First-principles data

With r2SCAN meta-GGA, we obtain for ordered ZnTe0.5S0.5 in Cm, no. 8 a formation enthalpy of -0.72 eV/atom.
Calculations on ordered In0.25Al0.75N in P-43m, no. 215 with r2SCAN meta-GGA yield a formation enthalpy of -1.17 eV/atom.